DFT results

Formula  Symmetry  System  Theory  Result
orthorhombic Mg2FeO4  Cmmm, No. 65  spin-parallel state  HSEsol  largest local magnetic moment (spin contribution) 2.045 μB
Cr4SnS8  F-43m  spins up-up-down-down  LDA  largest local magnetic moment (spin contribution) 2.364 μB; energy relative to the ferromagnetically initialized state 22.68 meV per Cr atom